Simulation summary

an α-In2Se3-type monolayer of Al2SSe2 (Se-Al-S-Al-Se from the bottom), uniform polarization reversal at fixed lattice, starting with the fourfold metal below and sixfold above, s is the path length over all atoms by r2SCAN+rVV10 (remark: not checked against measurements) → central-anion displacement above the metal mid-height at s = 1.99 Å 0.00 angstrom